DFT results

According to Stillinger-Weber (force field), Cd4Zn3SeTe6 (R3m) has a bulk modulus of 49 GPa.
According to PET-OMAD-S (machine-learned potential), AuAg2Bi2 (Cmce, No. 64) (under an applied pressure of 1 GPa) has a volume of 22 Å³/atom.
According to LAK, Ruddlesden–Popper Sr3Ti2O7 (I4/mmm) (-2.4% uniaxial strain along [110], other dimensions held) has a hole mass (harmonic mean over directions) of 1.445 m_e.
According to LDA, InGaSSe (P-6m2, No. 187) has a calculated band gap of 0.6 eV.
According to WC, Ga2AlP3 (Imm2, No. 44) (remark: doubtful: it includes the strain energy of another functional's geometry) has an energy relative to the Cm order with 39% unlike pairs of 0.934 meV/atom.
According to PBE, SnSiO4 (P-3m1, No. 164) (remark: doubtful) has an energy of formation of -1.8 eV/atom.
At the PBE level, CdZnTe2 (R3m) (-1.2% biaxial strain in the (0001) plane) shows a hole mass (harmonic mean over directions) of 0.158 m_e, an energy relative to the unstrained cell of 2.437 meV/atom and a mean in-plane stress, positive in tension of -0.906 GPa.
According to HSE06@PBE, NaLaZr2O6 (Imm2, No. 44) has a calculated band gap of 5.6 eV.
According to PBEsol, a nanosheet of BiSbSe3 has an electron affinity of 5.0 eV.
According to r²SCAN, yttrium orthoniobate (YNbO4) (P2_1/c, No. 14) (-1.5% isotropic strain within the (100) plane) has a calculated band gap of 2.7 eV. In the lab, unstrained YNbO4 (C2/c) shows a band gap of 4.1 eV.
According to PBEsol, Na2PtZn (P4/mmm, No. 123) has an energy of formation of 0.1 eV/atom.
At the SevenNet-l3i5 (machine-learned potential) level, WPt (Pmma, No. 51) shows a shear modulus (Hill average) of 73.47 GPa, a Young's modulus (Hill average) of 203.5 GPa, a Poisson's ratio (Hill average) of 0.385, a longitudinal speed of sound in a polycrystal of 4.409 km/s, a transverse speed of sound in a polycrystal of 1.906 km/s and an elastic Debye temperature of 256.8 K.
According to PET-MAD-S 1.6+D3(BJ) (machine-learned potential), Ca2NCl (P-3m1) has an energy of formation of -1.8 eV/atom.
According to MACE-MPA-0+D3(BJ) (machine-learned potential), Al2PSb (P-4m2) has a volume of 24 Å³/atom.
At the HSE06@PBE level, InGa5PAs5 (Cm) (-1.5% biaxial strain in the (010) plane) shows a calculated band gap of 0.9 eV.
At the EAM (force field) level, Pt3Fe (Pm-3m, No. 221) (at the lattice parameters of Ni3Fe) shows a shear modulus (Hill average) of 63.09 GPa, a Young's modulus (Hill average) of 183.3 GPa, an elastic constant C11 of 670.1 GPa, an elastic constant C12 of 637.0 GPa, an elastic constant C44 of 140.6 GPa and a Poisson's ratio (Hill average) of 0.453.
At the SevenNet-0 (machine-learned potential) level, ScAl3O6 (R-3, No. 148) shows a volume of 10 Å³/atom.
At the LDA (VWN) level, cubic Laves phase TaCo2 shows a density of states within about 0.2 eV of the Fermi level of 1.605 states/eV per atom and a largest spin moment on one atom of 0.000 μB.
At the WC level, Rb4LiF5 (R-3m) shows a volume of 19 Å³/atom.
At the PBEsol level, rock-salt ScN (Fm-3m) (-0.75% biaxial strain in the (001) plane) shows a calculated band gap of 0.0 eV. In the lab, unstrained ScN (Fm-3m) shows a band gap of 0.9 eV.
At the HSE06 level, cubic disilver oxide (Pn-3m, No. 224) shows a calculated band gap of 1.2 eV. Experiment gives Ag2O (Pn-3m) a band gap of 1.4 eV (direct, approximate).
According to HSE06@PBE, InGaAl2P4 (P-42m, No. 111) (-3.6% strain applied along the [001] axis) has a calculated smallest direct gap of 2.260 eV.
According to PBEsol, hafnium titanate (HfTiO4) (P2_1, No. 4) (+2% strain applied along the [001] axis) has a volume of 11 Å³/atom.
At the LAK level, double perovskite Ba2ScTaO6 shows an energy of formation of -3.6 eV/atom.
According to PET-OMat-S (machine-learned potential), dipotassium hexaiodorhenate (K2ReI6) (Fm-3m, No. 225) (remark: not the ground state) has a bulk modulus of 11 GPa.
At the PBEsol level, CaSn3Se2S2 (P4/mmm, No. 123) (+2% isotropic strain within the (001) plane) shows a strain normal to the (001) plane of -0.476 %.
At the PBE level, ZrGeSi4N8 (Pm) shows a density of 3.828 g/cm³, a mean distance to the nearest neighbour of 1.772 Å, a lattice constant a of 7.924 Å, a lattice constant b of 3.031 Å, a lattice constant c of 7.958 Å and a β of the conventional cell of 118.2 °.
At the MACE-MPA-0 (machine-learned potential) level, Sc2TaNbO8 (C2) shows a volume of 12 Å³/atom.
At the TPSS level, Ta2Nb2Si3Ge (Pm) (-0.75% biaxial strain in the (001) plane) shows a density of states within about 0.2 eV of the Fermi level of 0.374 states/eV per atom.
According to PBE+D3, BaGeSi (R3m, No. 160) has an energy of formation of -0.3 eV/atom.
According to PBEsol, SrCaTi2O6 (I-42m, No. 121) (-3.6% isotropic strain within the (001) plane) (remark: without LO-TO splitting) has a top optical phonon of 859 cm-1.
At the PBE level, Zn2SeTe (P-6m2, No. 187) (remark: doubtful) shows a density of 6.400 g/cm³.